When CdHgZn$_{3}$S$_{3}$Te$_{2}$ [Cm] is calculated with vdW-DF-cx (remark: doubtful: it includes the strain energy of another functional's geometry), the formation energy is -0.50 eV per atom.

We ran MS0 on ZrPtGa [P6$_{3}$/mmc] and found that its formation energy is -1.05 eV per atom.

When Y$_{3}$ScHf$_{4}$Ag$_{4}$ [Cm] is calculated with r2SCAN+SOC (remark: doubtful: it includes the strain energy of another functional's geometry), the formation energy is -0.11 eV per atom.

We ran DFT-PBEsol on PbZn$_{3}$S$_{4}$ [P$\bar{4}$3m] and found that its formation energy is -0.58 eV per atom.

When RbBaBO$_{3}$ [C2/m] is calculated with DFT (LDA) (remark: doubtful: it includes the strain energy of another functional's geometry), the formation energy is -2.68 eV per atom.

We ran DFT-r2SCAN on Rb$_{4}$H$_{2}$O$_{2}$BrCl [Pm] and found that its formation energy is -1.70 eV per atom.

When Cs$_{3}$RbO$_{4}$ [C2] is calculated with GAM (remark: doubtful: it includes the strain energy of another functional's geometry), the formation energy is -0.79 eV per atom.

We ran r2SCAN+D3(BJ) on SiBiSe$_{3}$ [R$\bar{3}$] and found that its formation energy is -0.48 eV per atom.

When MgPb$_{4}$S$_{5}$ [Immm] is calculated with DFT-r2SCAN, the formation energy is -0.84 eV per atom.

We ran DFT-r2SCAN on Cu2SnO2 [C2/c] and found that its formation energy is -0.82 eV per atom.

When Mo$_{3}$Nb$_{3}$Pt$_{2}$ [R32] is calculated with DFT-r2SCAN, the formation energy is -0.30 eV per atom.

We ran DFT-HSE06 on Ba$_{4}$Zn [I4/mmm] and found that its formation energy is -0.05 eV per atom.

We ran DFT-r2SCAN on Nb$_{2}$H [C2/m] and found that its formation energy is -0.16 eV per atom.

We ran PET-MAD-S 1.6 (machine-learned potential) on ZrTiN$_{2}$ [P$\bar{6}$] and found that its formation energy is -1.64 eV per atom.

When Ti3Mo2Si2C7 [R3m] is calculated with DFT-HSE06, the formation energy is 0.03 eV per atom.

When AlH3 [Immm] is calculated with r2SCAN+D3(BJ), the formation energy is -0.04 eV per atom. When AlH3 (R-3c) is measured, the formation enthalpy is -11 kJ/mol (298 K, polymeric solid).

When Sn$_{2}$SeS$_{3}$ [R$\bar{3}$m] is calculated with rVV10, the formation energy is -0.44 eV per atom.

We ran DFT-HSE06 on InGa$_{2}$B$_{2}$P$_{5}$ [R3m] and found that its formation energy is -0.11 eV per atom.

We ran DFT-HSE06 on Zr$_{3}$FeRh$_{2}$ [P4/mmm] (remark: doubtful) and found that its formation energy is -0.66 eV per atom.

We ran r2SCAN+rVV10+SOC on Hf2S2SeTe [P3m1] and found that its formation energy is -1.54 eV per atom.

We ran SevenNet-0+D3(BJ) (machine-learned potential) on lanthanum orthoniobate [P2/c] and found that its formation energy is -3.17 eV per atom.

When Ba$_{2}$Ag$_{2}$SeTeBr$_{2}$ [P4mm] is calculated with DFT-r2SCAN, the formation energy is -1.54 eV per atom.

When MnFeSn$_{2}$ [Fm$\bar{3}$m] is calculated with PET-OMat-S (machine-learned potential), the formation energy is 0.34 eV per atom.

When Na$_{2}$LiSe$_{3}$ [Cm] is calculated with r2SCAN+D3(BJ)-ATM (remark: doubtful: it includes the strain energy of another functional's geometry), the formation energy is -0.96 eV per atom.

We ran MACE-MPA-0 (machine-learned potential) on W2GeSi3 [C2] and found that its formation energy is -0.16 eV per atom.

When K$_{2}$FeGeTe$_{4}$ [I$\bar{4}$2m] is calculated with PET-OMat-S (machine-learned potential), the formation energy is -0.44 eV per atom.

We ran DFT-r2SCAN on Ti$_{2}$FeIr$_{2}$CuGa$_{2}$ [P$\bar{4}$m2] and found that its formation energy is -0.58 eV per atom.

We ran OFR2 on RuAl$_{2}$ [Fm$\bar{3}$m] and found that its formation energy is -0.33 eV per atom.

When lithium indium disulfide [R$\bar{3}$m] is calculated with TM, the formation energy is -1.03 eV per atom.

When Al$_{4}$Se$_{3}$O$_{2}$ [C2/m] is calculated with DFT (LDA), the formation energy is -1.41 eV per atom.

When W$_{10}$CuAg [Immm] is calculated with DFT-HSE06, the formation energy is 0.44 eV per atom.

We ran DFT-PBEsol on SnPbAuI7 [P1] and found that its formation energy is -0.57 eV per atom.